| Formula | Space group | Case | Method | Net spin on all the Hf atoms [electrons] | Net spin on all the O atoms [electrons] | Net spin on all the Os atoms [electrons] |
|---|---|---|---|---|---|---|
| monoclinic HfO2 | P2_1/c | Os-on-Hf substitution (Os_Hf), charge 0, spin 1, about C1 symmetry | DFT-HSE06 | 0.03 | 0.44 | 1.53 |